Computed values

LaCrO3 (lanthanum chromite) in No. 62 (temperature: 300, mass of: La, mass: 45.0) was studied in Boltzmann equation in r2SCAN, with La's mass set to 45 (remark: without scattering by spins), where its lattice thermal conductivity along b at 300 K by the Boltzmann equation in r2SCAN, with one element's mass changed equals 6.18 W/(m K) and its lattice thermal conductivity along c at 300 K by the Boltzmann equation in r2SCAN, with one element's mass changed equals 8.52 W/(m K).

Ta2N in Pnnm was studied in r²SCAN, where its shear modulus equals 144 GPa and its Young's modulus equals 372 GPa. Experimentally, Ta2N (P63/mmc) has a Young's modulus of 400 GPa (film, vacuum annealed at 600 C, on sapphire, nanoindentation).

Within r²SCAN, Zr4BeSiB6 in No. 187 is found to have a density of 5.71 g/cm³, a cohesive energy of 6.51 eV/atom and a states at Fermi level of 0.117 per eV per atom.

Na2InBO4 in No. 82 was studied in r²SCAN, where its calculated least direct gap equals 3.34 eV.

Within r²SCAN, Li4Mn2As3 in No. 44 is found to have a shear modulus of 29 GPa and a Young's modulus of 73 GPa.

Within r2SCAN+rVV10, GeNbCl5F3 in No. 2 is found to have an energy of formation of -1.9 eV/atom.

CsTa2RuTe2Se in P21/m was studied in r²SCAN, where its spin polarisation of the current, negative for the minority spin equals 0.00 %, its lowest plasma frequency of any direction equals 0.21 eV, its highest plasma frequency in r2SCAN equals 2.55 eV, its resistivity times mean free path equals 81.8 10⁻¹⁶ Ω m², its resistivity times mean free path, along the best axis equals 29.0 10⁻¹⁶ Ω m² and its root-mean-square Fermi velocity equals 3.27 10⁵ m/s.

La2Ti4O11 in P63/m was studied in HSE06, on the structure from r2SCAN, where its electronic permittivity in HSE06 equals 5.54.